Computed values

1. one adsorbed Y atom on an Zn(0001) substrate: r2SCAN+rVV10 (remark: this method missed its lab check on metal adatoms) Ead, free-atom reference (negative for exothermic adsorption) -3.127 eV
2. single Ir adatom on 1.5% biaxially tensile-strained Al(111): r2SCAN+rVV10 (remark: this method missed its lab check on metal adatoms; the adatom is metastable, as it's lower once it enters or rearranges the surface; it's partly embedded in the top layer) Ead, free-atom reference (negative for exothermic adsorption) -6.913 eV